Relaxed structures from a DFT study of Zn on Si's site near the interface of amorphous SiO2 on amorphous InGaZnO4

They can include metastable forms and reference structures, such as a clean host or a free molecule. Learned potentials proposed many of the starting structures, and made any amorphous part.

A periodic cell (Ga20In20O150Si34Zn21, charge -1, net moment 1 μB), relaxed in r2SCAN:
245
Lattice="11 0 0 0 11 0 0 0 26.3236" pbc="T T T"
O 6.907 4.522 0.035
Si 9.335 10.061 0.107
O 4.776 10.286 0.077
O 7.644 9.951 0.189
O 9.786 0.541 0.39
O 6.75 1.869 0.442
O 1.566 7.463 0.528
Zn 8.863 2.13 0.638
O 4.663 3.727 0.586
Zn 0.467 5.769 0.609
O 2.176 2.504 0.747
Ga 6.304 0.135 0.766
O 2.118 10.435 0.821
In 5.429 5.777 0.953
O 9.564 6.019 0.999
O 6.684 7.44 1.16
O 10.023 9.041 1.191
In 8.673 7.565 1.934
Ga 0.941 8.713 1.927
Zn 2.994 3.88 2.016
In 1.91 1.005 2.222
O 9.041 3.208 2.212
O 1.06 4.72 2.216
O 6.088 10.77 2.525
O 4.31 5.388 2.683
Zn 4.647 9.378 2.738
O 2.721 8.461 2.837
Ga 10.686 3.599 2.891
O 10.95 7.471 3.087
O 0.76 10.254 3.146
O 6.009 2.826 3.18
O 0.442 1.997 3.337
O 3.533 10.939 3.324
O 3.15 2.542 3.48
Zn 7.869 2.462 3.529
Zn 3.683 6.991 3.739
O 8.175 8.55 3.692
Ga 5.559 4.493 3.802
O 7.02 5.612 3.919
Zn 7.412 10.285 3.937
Zn 0.773 5.9 3.954
In 5.045 1.203 4.054
O 5.163 8.195 4.246
Ga 2.268 9.859 4.166
O 8.576 0.81 4.292
O 10.348 4.511 4.516
In 10.665 0.61 4.712
In 9.961 8.179 4.81
O 2.434 6.14 4.914
Zn 6.84 7.396 4.887
Ga 2.596 2.244 5.226
O 6.134 10.866 5.313
O 1.799 0.585 5.428
In 8.384 4.921 5.402
O 4.775 4.577 5.461
O 7.297 3.111 5.578
O 2.782 9.024 5.683
O 10.722 9.8 5.748
O 8.594 6.946 5.857
O 4.297 1.912 5.98
O 0.206 6.942 6.05
Zn 4.998 9.311 6.001
O 1.873 3.603 6.267
Ga 3.174 5.005 6.31
In 7.954 1.25 6.446
O 10.132 1.869 6.355
Zn 10.895 3.666 6.37
Ga 1.916 7.543 6.427
Ga 5.643 3.488 6.75
O 6.225 7.965 6.937
O 9.437 4.737 7.278
O 8.318 10.424 7.318
In 2.088 10.515 7.277
O 3.088 6.467 7.397
Ga 10.021 6.582 7.495
O 6.614 4.886 7.644
Zn 10.181 9.73 7.641
O 4.26 10.193 7.638
O 6.188 1.859 7.705
Ga 4.564 1.005 7.778
O 4.007 3.936 7.916
Ga 7.561 8.844 7.86
O 1.478 8.624 7.996
O 2.8 1.325 8.328
Zn 5.604 6.657 8.318
O 9.236 8.084 8.278
O 0.392 0.012 8.444
Zn 10.407 1.657 8.376
O 8.527 2.197 8.557
Ga 2.428 3.109 8.585
Ga 7.992 4.038 8.626
O 0.375 6.08 8.708
O 0.578 3.253 8.801
In 2.184 7.08 9.316
O 4.295 7.73 9.46
O 6.876 9.239 9.545
Ga 6.877 1.53 9.616
O 5.108 0.75 9.778
Zn 4.907 4.182 9.803
Ga 10.8 4.676 9.755
In 4.789 9.659 9.848
O 8.948 5.001 9.913
O 6.677 3.375 9.993
Zn 0.888 9.829 10.035
O 3.406 5.651 10.324
O 6.221 6.177 10.275
O 3.207 3.149 10.351
O 2.833 10.167 10.748
O 10.189 10.491 10.71
In 3.086 1.197 10.941
O 1.22 8.124 10.9
In 8.377 9.564 10.924
O 7.751 0.833 11.116
Ga 7.845 5.934 11.159
Ga 4.706 6.772 11.231
O 0.664 5.083 11.317
O 9.79 2.791 11.503
O 8.892 7.398 11.593
Ga 10.4 1.043 11.724
Zn 2.722 4.548 11.721
O 1.175 1.496 11.854
In 7.74 2.962 11.994
O 4.733 8.53 12.026
In 0.069 7.009 12.263
O 5.691 2.561 12.407
O 7.375 4.919 12.608
Zn 0.036 3.842 12.724
O 4.312 5.532 12.677
In 2.633 9.046 12.729
O 7.463 9.457 12.785
O 3.581 1.048 12.988
O 9.806 0.133 13.292
O 1.879 7.218 13.331
Zn 7.793 0.34 13.353
O 2.007 3.91 13.364
Si 5.043 1.564 13.537
O 10.253 5.521 13.597
Zn 8.441 7.919 13.555
O 10.298 8.532 13.581
Ga 5.706 9.209 13.555
O 5.873 0.163 13.705
O 1.279 10.356 13.758
In 1.798 1.727 13.96
O 8.139 2.17 14.014
In 5.516 4.378 13.969
Si 10.725 10.008 14.064
O 10.804 2.562 14.168
Zn 2.578 5.715 14.16
O 6.59 7.735 14.432
O 4.032 9.212 14.526
O 4.873 2.554 14.78
Si 9.392 2.562 14.978
Si 9.785 5.481 15.138
O 8.695 6.694 15.378
O 9.135 4.063 15.53
O 6.518 5.206 15.49
O 3.757 5.505 15.552
Si 7.032 6.684 15.611
O 10.312 10.118 15.636
O 2.105 1.847 15.946
O 0.087 5.678 16.09
Si 4.037 9.593 16.12
O 9.566 1.579 16.252
O 5.348 10.511 16.33
O 7.864 10.659 16.542
Si 9.439 0.019 16.645
O 2.716 10.37 16.607
Si 3.683 5.053 17.076
O 6.689 7.297 17.07
O 4.25 8.323 17.085
Si 2.47 0.896 17.159
O 4.428 3.652 17.236
Si 6.491 0.105 17.277
O 6.313 1.705 17.423
O 2.131 4.942 17.609
Si 0.61 5.47 17.598
Si 5.301 7.406 17.904
O 3.792 1.294 18.039
Si 4.971 2.4 18.029
O 4.509 6.025 18.108
O 9.936 10.738 18.154
O 1.28 0.906 18.259
O 0.546 6.948 18.275
O 10.632 4.488 18.462
O 6.444 10.499 18.782
Si 10.917 0.666 19.047
O 10.079 2.028 19.311
O 5.766 8.028 19.344
O 5.371 2.897 19.534
O 2.581 8.073 19.584
Si 10.366 3.543 19.748
Si 1.143 7.334 19.707
Si 5.867 9.546 19.932
O 3.147 3.968 20.45
O 4.339 9.894 20.366
O 0.148 8.336 20.5
O 0.252 10.969 20.463
O 1.358 5.99 20.568
O 0.674 3.482 20.691
Si 4.719 3.755 20.716
O 9.142 4.091 20.693
O 5.321 5.256 20.901
Si 3.318 8.754 20.862
Si 1.797 4.54 21.096
Si 0.596 9.663 21.329
O 6.724 9.722 21.286
O 4.034 7.562 21.717
O 2.167 9.505 21.716
O 4.928 2.957 22.109
Si 5.032 6.338 22.068
Si 8.83 3.926 22.273
O 6.482 6.934 22.418
O 7.539 2.992 22.515
O 1.946 4.689 22.696
O 10.828 9.764 22.728
Si 6.755 10.318 22.807
O 6.087 0.788 22.909
O 8.902 7.991 22.858
Si 6.12 2.388 23.03
O 10.158 3.384 23.021
O 8.534 5.366 23.02
O 8.337 10.557 23.125
Si 7.849 6.837 23.229
O 4.401 5.525 23.35
Si 9.439 9.424 23.427
Si 2.942 5.037 23.906
O 6.087 9.319 23.865
O 5.827 2.855 24.555
Si 10.581 3.412 24.592
O 2.387 6.333 24.726
O 0.76 2.334 24.834
O 2.988 3.682 24.808
O 7.571 6.876 24.836
O 9.705 9.364 25.011
O 3.017 0.912 25.145
O 2.86 9.068 25.099
O 10.918 4.908 25.179
O 9.152 3.143 25.354
Si 2.267 2.356 25.453
In 8.719 5.242 25.652
Si 2.772 7.554 25.725
In 6.203 8.426 25.67
Si 3.176 10.463 25.918
Si 5.976 3.185 26.13
O 4.324 7.254 26.211

A periodic cell (Ga20In20O150Si34Zn21), relaxed in r2SCAN:
245
Lattice="11 0 0 0 11 0 0 0 26.3236" pbc="T T T"
O 6.896 4.54 0.022
Si 9.336 10.087 0.106
O 4.754 10.293 0.105
O 7.643 9.971 0.184
O 9.782 0.56 0.431
O 6.737 1.889 0.433
O 1.567 7.474 0.525
Zn 8.851 2.151 0.626
O 4.655 3.75 0.588
Zn 0.467 5.786 0.585
Ga 6.298 0.153 0.75
O 2.17 2.508 0.741
O 2.093 10.427 0.821
In 5.428 5.8 0.941
O 9.564 6.03 1
O 6.671 7.47 1.167
O 10.024 9.052 1.179
In 8.666 7.583 1.915
Ga 0.943 8.744 1.896
Zn 3.015 3.886 1.985
In 1.907 1.016 2.211
O 9.056 3.231 2.203
O 1.076 4.737 2.197
O 6.088 10.795 2.516
O 4.32 5.414 2.683
Zn 4.645 9.396 2.701
O 2.732 8.476 2.828
Ga 10.702 3.621 2.873
O 10.972 7.498 3.083
O 6.023 2.852 3.179
O 0.758 10.27 3.151
O 0.467 2.03 3.347
O 3.533 10.952 3.323
Zn 7.878 2.484 3.503
O 3.169 2.558 3.463
Zn 3.694 7.011 3.733
O 8.182 8.563 3.687
Ga 5.57 4.52 3.793
O 7.031 5.64 3.916
Zn 0.811 5.923 3.893
Zn 7.423 10.303 3.902
In 5.051 1.221 4.029
Ga 2.274 9.858 4.149
O 8.583 0.833 4.272
O 5.161 8.235 4.251
O 10.371 4.545 4.502
In 10.672 0.626 4.688
In 9.975 8.191 4.798
O 2.433 6.167 4.913
Zn 6.847 7.419 4.874
Ga 2.595 2.255 5.197
O 6.169 10.904 5.305
O 1.793 0.602 5.423
In 8.41 4.947 5.378
O 4.786 4.605 5.455
O 7.307 3.149 5.584
O 2.73 9.041 5.697
O 10.666 9.834 5.76
O 8.606 6.968 5.865
O 4.297 1.921 5.961
Zn 5.03 9.334 5.979
O 0.205 6.992 6.087
O 10.133 1.889 6.335
O 1.883 3.607 6.263
Zn 10.902 3.688 6.331
Ga 3.175 5.016 6.286
In 7.942 1.256 6.4
Ga 1.912 7.554 6.443
Ga 5.655 3.511 6.733
O 6.234 7.971 6.931
O 9.446 4.759 7.277
In 2.083 10.533 7.257
O 3.056 6.459 7.401
O 8.265 10.484 7.405
Ga 10.012 6.612 7.503
Zn 10.126 9.799 7.633
O 4.272 10.193 7.603
Ga 4.573 1.006 7.728
O 6.19 1.872 7.684
O 6.609 4.9 7.671
O 4.019 3.943 7.897
Ga 7.555 8.852 7.861
O 1.522 8.662 8.091
O 2.814 1.316 8.32
Zn 10.414 1.692 8.337
Zn 5.653 6.651 8.327
O 9.238 8.122 8.292
O 0.382 0.036 8.444
O 8.539 2.213 8.53
Ga 2.445 3.108 8.546
Ga 8.009 4.043 8.605
O 0.36 6.119 8.742
O 0.601 3.265 8.787
In 2.221 7.032 9.326
Ga 6.897 1.508 9.549
O 4.325 7.696 9.453
O 6.871 9.173 9.562
O 5.13 0.725 9.749
Ga 10.817 4.674 9.741
Zn 4.933 4.171 9.766
In 4.793 9.639 9.8
O 8.965 4.963 9.928
Zn 0.916 9.728 9.932
O 6.697 3.346 9.983
O 3.234 3.122 10.318
O 3.445 5.623 10.333
O 6.253 6.16 10.307
O 2.833 10.135 10.7
O 10.254 10.384 10.716
In 3.111 1.164 10.879
O 1.272 8.091 10.95
In 8.396 9.52 10.9
O 7.795 0.785 11.041
Ga 7.877 5.907 11.163
Ga 4.731 6.756 11.242
O 0.675 5.068 11.316
O 9.864 2.722 11.463
O 8.916 7.368 11.616
Ga 10.468 0.97 11.689
Zn 2.74 4.486 11.688
O 1.224 1.462 11.841
In 7.822 2.887 11.913
O 4.734 8.522 12.024
In 0.078 6.979 12.285
O 5.761 2.497 12.369
O 7.456 4.832 12.592
Zn 0.072 3.817 12.713
O 4.364 5.521 12.694
In 2.653 9.049 12.715
O 7.487 9.441 12.777
O 3.618 1.008 12.94
O 9.835 0.095 13.263
O 1.927 7.186 13.322
Zn 7.833 0.29 13.385
O 2.043 3.887 13.355
Si 5.072 1.518 13.495
O 10.276 5.489 13.597
Zn 8.457 7.913 13.573
O 10.325 8.495 13.608
Ga 5.705 9.189 13.551
O 5.906 0.132 13.708
In 5.671 4.334 13.823
O 1.296 10.334 13.764
In 1.829 1.698 13.929
O 8.162 2.131 13.97
O 10.819 2.543 14.146
Zn 2.675 5.654 14.094
Si 10.743 9.981 14.073
O 6.588 7.73 14.419
O 4.033 9.215 14.527
O 4.918 2.572 14.695
Si 9.403 2.538 14.95
Si 9.777 5.452 15.132
O 8.658 6.649 15.342
O 9.104 4.035 15.488
O 6.427 5.211 15.463
O 3.679 5.669 15.623
Si 6.999 6.674 15.603
O 10.292 10.108 15.629
O 2.178 1.853 15.897
O 0.05 5.664 16.105
Si 4.037 9.6 16.126
O 9.58 1.57 16.229
O 5.337 10.536 16.322
O 7.851 10.684 16.54
Si 9.432 0.016 16.648
O 2.713 10.377 16.61
Si 2.477 0.913 17.142
Si 3.646 5.09 17.108
O 6.675 7.268 17.066
O 4.263 8.339 17.096
O 4.396 3.678 17.17
Si 6.475 0.134 17.277
O 6.291 1.738 17.398
O 2.099 4.937 17.637
Si 0.579 5.478 17.616
Si 5.298 7.411 17.921
O 3.78 1.328 18.034
Si 4.952 2.445 18.002
O 4.497 6.033 18.144
O 1.247 0.961 18.19
O 9.934 10.745 18.152
O 0.527 6.962 18.275
O 10.596 4.5 18.47
O 6.425 10.532 18.78
Si 10.917 0.69 19.03
O 10.063 2.038 19.308
O 5.786 8.047 19.341
O 5.352 2.966 19.494
O 2.567 8.07 19.591
Si 1.117 7.351 19.712
Si 10.349 3.552 19.758
Si 5.856 9.569 19.93
O 4.321 9.897 20.349
O 3.14 4.026 20.439
O 0.304 10.997 20.43
O 0.129 8.369 20.49
O 1.308 6.007 20.579
O 0.669 3.489 20.683
Si 4.71 3.798 20.703
O 9.127 4.102 20.7
O 5.334 5.285 20.907
Si 3.307 8.759 20.863
Si 1.778 4.561 21.096
Si 0.595 9.692 21.317
O 6.706 9.748 21.287
O 4.032 7.576 21.721
O 2.158 9.507 21.722
O 4.917 2.975 22.081
Si 5.032 6.357 22.079
Si 8.818 3.947 22.28
O 6.476 6.96 22.443
O 7.521 3.023 22.527
O 1.935 4.698 22.695
O 10.806 9.821 22.7
Si 6.735 10.345 22.808
O 6.065 0.814 22.903
O 8.901 8.023 22.864
Si 6.099 2.413 23.021
O 10.148 3.397 23.017
O 8.536 5.391 23.029
O 8.314 10.585 23.131
Si 7.854 6.864 23.236
O 4.393 5.533 23.351
Si 9.431 9.464 23.42
Si 2.935 5.04 23.902
O 6.061 9.353 23.87
O 5.794 2.876 24.547
Si 10.572 3.421 24.586
O 2.38 6.332 24.73
O 0.746 2.338 24.833
O 2.978 3.682 24.802
O 7.583 6.905 24.847
O 9.718 9.417 25.002
O 3.002 0.911 25.149
O 2.853 9.074 25.093
O 10.912 4.915 25.175
O 9.141 3.157 25.346
Si 2.255 2.358 25.445
In 8.717 5.256 25.646
Si 2.77 7.56 25.717
In 6.201 8.442 25.66
Si 3.16 10.463 25.919
Si 5.961 3.205 26.118
O 4.323 7.268 26.201

A periodic cell (Ga20In20O150Si34Zn21, net moment 2 μB), relaxed in r2SCAN:
245
Lattice="11 0 0 0 11 0 0 0 26.3236" pbc="T T T"
O 6.89 4.545 0.029
Si 9.325 10.088 0.117
O 4.75 10.298 0.103
O 7.633 9.975 0.196
O 9.773 0.563 0.434
O 6.728 1.894 0.432
O 1.561 7.481 0.531
Zn 8.844 2.154 0.63
O 4.647 3.757 0.591
Zn 0.461 5.791 0.588
O 2.167 2.511 0.744
Ga 6.289 0.159 0.754
O 2.091 10.431 0.827
In 5.42 5.805 0.947
O 9.559 6.037 1.006
O 6.66 7.476 1.175
O 10.015 9.058 1.194
In 8.656 7.584 1.924
Ga 0.937 8.746 1.906
Zn 3.012 3.889 1.989
In 1.909 1.019 2.216
O 9.052 3.237 2.205
O 1.074 4.742 2.198
O 6.081 10.798 2.52
O 4.318 5.417 2.692
Zn 4.643 9.395 2.712
O 2.73 8.478 2.837
Ga 10.699 3.625 2.873
O 10.97 7.502 3.095
O 6.018 2.854 3.183
O 0.754 10.27 3.159
O 0.463 2.032 3.342
O 3.53 10.952 3.332
Zn 7.876 2.493 3.508
O 3.165 2.557 3.465
Zn 3.689 7.011 3.741
O 8.176 8.565 3.694
Ga 5.571 4.523 3.798
O 7.031 5.644 3.919
Zn 0.812 5.926 3.893
Zn 7.423 10.307 3.902
In 5.051 1.222 4.035
Ga 2.271 9.86 4.157
O 8.579 0.838 4.273
O 5.155 8.236 4.266
O 10.373 4.552 4.502
In 10.669 0.629 4.684
In 9.971 8.196 4.807
O 2.43 6.168 4.923
Zn 6.846 7.42 4.883
Ga 2.591 2.251 5.2
O 6.17 10.903 5.308
O 1.787 0.6 5.426
In 8.415 4.953 5.382
O 4.789 4.607 5.463
O 7.311 3.157 5.583
O 2.702 9.042 5.711
O 10.626 9.85 5.776
O 8.602 6.971 5.869
O 4.292 1.919 5.961
Zn 5.038 9.334 5.985
O 0.202 7.003 6.102
O 10.144 1.895 6.326
O 1.887 3.607 6.266
Zn 10.906 3.694 6.327
Ga 3.176 5.014 6.29
In 7.955 1.262 6.4
Ga 1.909 7.549 6.457
Ga 5.662 3.516 6.74
O 6.233 7.968 6.945
O 9.459 4.769 7.282
In 2.065 10.536 7.266
O 3.044 6.45 7.412
Ga 10.013 6.62 7.516
O 8.227 10.506 7.462
O 4.262 10.185 7.596
Ga 4.57 1 7.723
O 6.189 1.87 7.668
O 6.62 4.903 7.678
Zn 10.096 9.827 7.653
O 4.029 3.945 7.909
Ga 7.55 8.848 7.883
O 1.535 8.663 8.133
O 2.812 1.315 8.319
Zn 10.428 1.705 8.335
Zn 5.675 6.637 8.346
O 9.239 8.13 8.291
O 0.373 0.037 8.458
O 8.549 2.219 8.496
Ga 2.458 3.107 8.556
Ga 8.02 4.037 8.608
O 0.616 3.273 8.792
O 0.357 6.141 8.771
In 2.236 7.022 9.339
Ga 6.908 1.487 9.506
O 4.34 7.67 9.466
O 6.862 9.114 9.591
O 5.13 0.709 9.724
Ga 10.826 4.677 9.744
Zn 4.957 4.154 9.784
In 4.792 9.624 9.777
O 8.976 4.946 9.935
Zn 0.925 9.7 9.939
O 6.714 3.32 9.975
O 3.25 3.108 10.328
O 6.245 6.107 10.34
O 3.437 5.614 10.358
O 2.841 10.117 10.69
O 10.278 10.321 10.763
In 3.122 1.146 10.88
In 8.369 9.558 10.928
O 7.808 0.745 10.967
O 1.316 8.062 11.014
Ga 7.88 5.856 11.189
O 0.675 5.039 11.333
Ga 4.731 6.736 11.264
O 9.863 2.668 11.482
O 8.907 7.326 11.644
Ga 10.483 0.921 11.715
Zn 2.748 4.458 11.695
O 1.236 1.429 11.857
In 7.815 2.789 11.909
O 4.726 8.492 12.048
In 0.047 6.951 12.289
O 5.76 2.432 12.353
O 7.475 4.751 12.596
Zn 0.061 3.78 12.712
O 4.365 5.47 12.714
In 2.667 9.064 12.723
O 7.494 9.429 12.813
O 3.619 0.939 12.939
O 9.839 0.06 13.297
O 1.946 7.153 13.307
O 2.051 3.858 13.356
Si 5.066 1.482 13.499
Zn 7.846 0.231 13.561
O 10.287 5.46 13.614
Zn 8.452 7.885 13.583
O 10.336 8.453 13.644
Ga 5.702 9.167 13.568
O 5.904 0.103 13.744
In 5.707 4.25 13.809
O 1.298 10.3 13.792
In 1.845 1.671 13.941
O 8.166 2.103 14.002
Zn 2.707 5.611 14.099
Si 10.746 9.944 14.102
O 10.829 2.527 14.154
O 6.569 7.708 14.43
O 4.023 9.193 14.546
O 4.865 2.536 14.687
Si 9.418 2.522 14.965
Si 9.771 5.434 15.143
O 8.632 6.612 15.337
O 9.111 4.014 15.508
O 6.372 5.189 15.458
Si 6.971 6.639 15.604
O 3.619 5.749 15.675
O 10.283 10.074 15.658
O 2.114 1.829 15.916
O 0.034 5.675 16.122
Si 4.03 9.589 16.142
O 9.61 1.553 16.242
O 5.327 10.531 16.335
O 7.841 10.707 16.525
O 2.704 10.364 16.626
Si 9.431 0.005 16.664
Si 3.615 5.113 17.143
O 6.667 7.23 17.074
O 4.268 8.338 17.12
Si 2.45 0.897 17.155
O 4.357 3.695 17.157
Si 6.463 0.148 17.276
O 6.266 1.75 17.386
Si 0.551 5.491 17.636
O 2.074 4.952 17.675
Si 5.301 7.404 17.938
O 3.759 1.339 18.028
Si 4.923 2.461 17.985
O 1.238 0.922 18.226
O 4.485 6.035 18.18
O 9.907 10.737 18.177
O 0.496 6.975 18.294
O 10.569 4.508 18.48
O 6.432 10.546 18.78
Si 10.895 0.683 19.053
O 10.05 2.041 19.312
O 5.806 8.053 19.347
O 5.33 2.985 19.476
O 2.551 8.075 19.594
Si 1.101 7.359 19.727
Si 10.335 3.554 19.765
Si 5.86 9.577 19.929
O 4.32 9.899 20.333
O 0.261 0.004 20.466
O 3.13 4.036 20.453
O 0.121 8.377 20.513
O 1.294 6.012 20.589
O 0.659 3.493 20.683
Si 4.702 3.805 20.7
O 9.115 4.104 20.709
O 5.33 5.29 20.909
Si 3.301 8.768 20.858
Si 1.765 4.566 21.104
Si 0.588 9.698 21.34
O 6.701 9.762 21.29
O 4.027 7.585 21.716
O 2.159 9.527 21.719
O 4.919 2.972 22.072
Si 5.023 6.363 22.078
Si 8.81 3.951 22.29
O 6.466 6.963 22.449
O 7.518 3.023 22.537
O 1.915 4.701 22.704
O 10.816 9.808 22.735
Si 6.737 10.351 22.814
O 6.064 0.818 22.92
O 8.893 8.024 22.871
Si 6.093 2.417 23.025
O 10.143 3.404 23.023
O 8.525 5.393 23.039
O 8.319 10.588 23.132
Si 7.843 6.868 23.244
O 4.377 5.538 23.346
Si 9.427 9.461 23.433
Si 2.922 5.045 23.905
O 6.067 9.354 23.874
O 5.782 2.89 24.547
Si 10.566 3.426 24.592
O 2.371 6.336 24.738
O 0.739 2.342 24.839
O 2.971 3.686 24.805
O 7.572 6.908 24.855
O 9.7 9.409 25.017
O 2.845 9.079 25.097
O 2.994 0.915 25.15
O 10.906 4.92 25.182
Si 2.248 2.362 25.448
O 9.135 3.162 25.352
In 8.711 5.261 25.652
Si 2.763 7.565 25.722
In 6.194 8.448 25.668
Si 3.154 10.468 25.921
Si 5.953 3.212 26.12
O 4.316 7.273 26.206

A periodic cell (Ga20In20O150Si34Zn21, charge -1, net moment 1 μB), relaxed in r2SCAN:
245
Lattice="11 0 0 0 11 0 0 0 26.3236" pbc="T T T"
Si 9.31 10.073 0.092
O 4.766 10.303 0.071
O 7.619 9.974 0.177
O 9.765 0.554 0.353
O 6.735 1.894 0.426
O 1.56 7.49 0.52
O 4.646 3.746 0.601
Zn 0.472 5.796 0.596
Zn 8.842 2.131 0.655
O 2.168 2.519 0.745
Ga 6.288 0.163 0.76
O 2.104 10.458 0.814
In 5.432 5.792 0.956
O 9.569 6.031 1.009
O 6.704 7.439 1.148
O 10.009 9.059 1.17
Ga 0.928 8.752 1.92
Zn 3.002 3.906 2.008
In 8.686 7.575 1.96
In 1.909 1.035 2.221
O 9.024 3.24 2.194
O 1.073 4.753 2.192
O 6.082 10.81 2.518
O 4.315 5.422 2.682
Zn 4.639 9.423 2.728
O 2.7 8.5 2.825
Ga 10.676 3.647 2.854
O 10.925 7.519 3.085
O 0.747 10.296 3.142
O 6.006 2.872 3.169
O 0.43 2.045 3.309
O 3.53 10.968 3.32
O 3.168 2.549 3.438
Zn 7.867 2.53 3.547
Zn 3.684 7.029 3.712
O 8.166 8.595 3.689
Ga 5.573 4.537 3.812
O 7.033 5.668 3.892
Zn 0.78 5.944 3.922
Zn 7.408 10.332 3.932
In 5.04 1.25 4.05
O 5.15 8.241 4.223
Ga 2.26 9.895 4.152
O 8.571 0.856 4.285
O 10.313 4.602 4.438
In 10.661 0.663 4.697
In 9.947 8.231 4.824
O 2.417 6.242 4.892
Zn 6.824 7.436 4.875
Ga 2.592 2.299 5.187
O 6.125 10.906 5.305
O 1.789 0.643 5.413
In 8.38 4.984 5.406
O 4.789 4.665 5.46
O 7.303 3.175 5.552
O 2.762 9.097 5.69
O 10.686 9.866 5.758
O 8.574 7.009 5.873
O 4.274 1.944 5.978
O 1.817 3.716 6.027
Zn 4.995 9.336 5.979
O 0.189 7.023 6.073
Zn 10.904 3.734 6.249
O 10.138 1.938 6.328
Ga 3.134 5.053 6.285
In 7.957 1.319 6.427
Ga 1.895 7.617 6.407
Ga 5.587 3.574 6.798
O 6.212 7.964 6.9
O 9.508 4.78 7.224
O 8.267 10.49 7.339
In 2.102 10.622 7.266
O 2.996 6.519 7.378
Ga 10.033 6.626 7.521
O 4.266 10.239 7.609
O 6.196 1.958 7.698
O 6.685 4.902 7.656
Zn 10.144 9.862 7.653
Ga 4.604 1.05 7.775
O 3.934 4.043 7.797
Ga 7.566 8.847 7.783
O 1.516 8.738 8.043
Zn 10.49 1.801 8.341
Zn 5.759 6.538 8.345
O 9.251 8.155 8.27
O 0.408 0.119 8.421
O 2.872 1.402 8.431
O 8.554 2.2 8.515
Ga 8.018 4.017 8.639
Ga 2.612 3.224 8.757
O 0.743 3.329 8.8
O 0.395 6.214 8.766
In 2.241 7.174 9.284
O 4.452 7.607 9.387
O 6.877 9.158 9.485
Ga 6.963 1.482 9.592
O 5.193 0.729 9.732
Ga 10.921 4.721 9.699
In 4.827 9.616 9.729
O 9.074 5.029 9.765
Zn 0.953 9.808 9.939
O 6.808 3.314 10.111
O 6.43 6.174 10.407
O 3.285 3.202 10.526
O 3.218 5.875 10.55
O 2.929 10.105 10.621
O 10.229 10.347 10.646
In 3.103 1.139 10.85
In 8.402 9.461 10.828
Zn 5.126 3.753 10.992
O 1.297 8.173 10.959
O 7.753 0.669 11.084
Ga 8.084 5.854 11.134
Ga 4.814 6.711 11.168
O 9.759 2.548 11.3
O 0.6 5.004 11.395
Ga 10.451 0.892 11.647
O 9.043 7.375 11.586
O 1.216 1.369 11.791
Zn 2.582 4.76 11.907
O 4.72 8.41 12.02
In 7.786 2.78 12.058
In 0.12 7.007 12.227
O 5.72 2.425 12.399
O 4.64 5.139 12.379
O 8.369 4.715 12.52
Zn 10.396 3.934 12.562
In 2.647 8.896 12.678
O 7.472 9.334 12.693
O 3.587 0.974 12.91
O 2.002 6.957 13.236
O 9.871 0.001 13.25
Zn 7.847 0.18 13.287
Si 5.04 1.425 13.512
Ga 5.706 9.133 13.49
O 2.449 3.902 13.601
Zn 8.469 7.888 13.553
O 5.908 0.053 13.652
O 10.34 8.388 13.688
O 1.324 10.194 13.742
In 1.782 1.778 13.823
O 10.647 5.522 13.853
O 8.181 1.978 14.035
O 10.787 2.615 14.018
Si 10.773 9.898 14.072
In 4.516 4.272 14.408
O 6.616 7.754 14.442
Zn 1.689 5.592 14.544
O 4.043 9.182 14.489
O 4.811 2.287 14.834
Si 9.452 2.458 14.929
O 6.243 5.141 15.031
Si 9.769 5.377 15.207
O 8.574 6.481 15.316
O 9.124 3.946 15.508
Si 6.889 6.506 15.454
O 10.309 10.037 15.635
O 3.279 5.55 15.702
O 2.001 1.821 15.84
Si 4.05 9.596 16.066
O 9.714 1.518 16.219
O 0.02 5.606 16.253
O 5.352 10.519 16.311
O 7.873 10.72 16.549
O 2.726 10.371 16.561
Si 9.471 10.977 16.635
O 6.547 6.939 16.985
O 4.268 8.313 17.022
Si 2.416 0.901 17.06
O 4.377 3.75 17.134
Si 3.464 5.08 17.236
Si 6.478 0.153 17.25
O 6.267 1.758 17.378
Si 0.469 5.417 17.789
O 3.722 1.379 17.925
Si 4.912 2.458 17.94
O 1.978 4.833 17.867
Si 5.25 7.352 17.86
O 1.246 0.909 18.186
O 4.309 6.076 18.197
O 9.945 10.68 18.152
O 0.423 6.921 18.385
O 10.443 4.455 18.57
O 6.415 10.562 18.765
Si 10.925 0.625 19.028
O 5.822 8.039 19.227
O 10.05 1.955 19.344
O 5.274 2.965 19.447
O 2.503 8.041 19.608
Si 10.279 3.46 19.835
Si 1.065 7.321 19.797
Si 5.846 9.544 19.866
O 4.299 9.848 20.267
O 0.33 10.948 20.433
O 3.097 3.985 20.49
O 1.275 5.97 20.643
O 0.099 8.336 20.593
O 0.623 3.452 20.724
Si 4.676 3.761 20.7
O 9.046 3.983 20.759
Si 3.296 8.734 20.847
O 5.308 5.247 20.885
Si 1.736 4.517 21.148
O 6.662 9.698 21.249
Si 0.604 9.676 21.367
O 4.051 7.555 21.678
O 2.175 9.486 21.743
O 4.919 2.921 22.057
Si 5.029 6.324 22.06
Si 8.78 3.889 22.35
O 6.481 6.906 22.416
O 7.496 2.964 22.626
O 1.893 4.664 22.741
O 10.81 9.829 22.744
O 8.905 7.989 22.831
Si 6.714 10.289 22.775
O 6.029 0.752 22.889
Si 6.056 2.348 23.045
O 8.522 5.357 23.041
O 10.134 3.364 23.053
O 8.298 10.545 23.067
Si 7.851 6.84 23.232
O 4.369 5.51 23.321
Si 9.411 9.434 23.407
O 6.073 9.283 23.84
Si 2.918 5.043 23.919
O 5.704 2.8 24.559
Si 10.575 3.423 24.62
O 2.387 6.356 24.72
O 0.754 2.343 24.839
O 2.981 3.697 24.825
O 7.586 6.904 24.836
O 9.655 9.37 24.991
O 3.01 0.926 25.136
O 2.855 9.086 25.092
O 10.918 4.925 25.177
O 9.151 3.167 25.387
Si 2.259 2.365 25.458
In 8.709 5.259 25.675
Si 2.771 7.576 25.726
In 6.205 8.44 25.674
Si 3.165 10.479 25.915
Si 5.932 3.191 26.114
O 4.322 7.272 26.21
O 6.857 4.541 26.267
